Calculated properties

Formula, Symmetry, System, Functional, Remark, Result
MgCdZn4S6, R3m, ε_biax = +0.5% in the (11-20) plane, LDA, -, hole effective mass (harmonic mean over directions) 0.545 m₀; energy difference ΔE with respect to the unstrained lattice 0.307 meV/atom; ⟨σ∥⟩ (tension positive) 0.632 GPa
Sr2Br3I, P-6m2, "(10-10) biaxial strain, ε∥ = +2.25%, ε⊥ = 0", LDA, -, hole effective mass (harmonic mean over directions) 2.669 m₀; ⟨σ∥⟩ (tension positive) 1.210 GPa
orthorhombic tridymite (SiO2), C2221, uniaxial [010] strain of +1.5%, PBE, doubtful, hole effective mass (harmonic mean over directions) 2.538 m₀
GaBN2, P-62m, under an applied pressure of 0.5 GPa, r²SCAN+rVV10, -, hole effective mass (harmonic mean over directions) 1.178 m₀
MgHg3Ge2Se8, C2, ε_biax = +0.8% in the (001) plane, PBE, -, hole effective mass (harmonic mean over directions) 0.241 m₀; energy difference ΔE with respect to the unstrained lattice 0.594 meV/atom; ⟨σ∥⟩ (tension positive) 0.479 GPa
SrAlGeH, P3m1, -, PBEsol, -, hole effective mass (harmonic mean over directions) 0.663 m₀; Voigt–Reuss–Hill shear modulus 42.03 GPa; Young's modulus (Voigt–Reuss–Hill average) 99.46 GPa; c11 144.0 GPa; c12 38.59 GPa
SnSi4Ge5, I-4, -0.5% uniaxial strain along [001], GFN1-xTB (tight binding), -, "hole effective mass (harmonic mean over directions) 0.168 m₀; energy difference ΔE with respect to the unstrained lattice 0.136 meV/atom; σ (uniaxial, tension positive) -0.363 GPa"
SiGe9, Imm2, -, r²SCAN, -, hole effective mass (harmonic mean over directions) 0.074 m₀